SnCuAu4Mg2 (R-3m), (10-10) slab, 6.6 Å thin film by vdW-DF2 (remark: doubtful: it includes the strain energy of another functional's geometry) → surface energy 0.4 J/m²
Mo2VTiN4 (P3m1), (11-20) slab, 7.0 Å thin film by r²SCAN+SOC (remark: doubtful: it includes the strain energy of another functional's geometry) → surface energy 2.6 J/m²
RhLaAsF (P4/nmm), (100) slab, 12.0 Å thin film by DFT-r2SCAN → surface energy 1.0 J/m²
AlRh2Sc3 (P4/mmm), (110) slab, 9.1 Å thin film by rev-vdW-DF2 (remark: doubtful: it includes the strain energy of another functional's geometry) → surface energy 1.7 J/m²
Ni3Pt (R-3m), (11-20) slab, 6.5 Å thin film by DFT (LDA) (remark: doubtful: it includes the strain energy of another functional's geometry) → surface energy 2.9 J/m²
Sc4Pd2Ag (R-3m), (0001) surface, 22.2 Å film by DFT-PBEsol → surface energy 1.1 J/m²
Nb10Ti (C2/m), (001) slab, 12.3 Å thin film by DFT-PBEsol → surface energy 2.6 J/m²
AlTi5Sb2 (I4/mcm), (101) slab, 9.2 Å thin film by HISS (remark: doubtful: it includes the strain energy of another functional's geometry) → surface energy 1.7 J/m²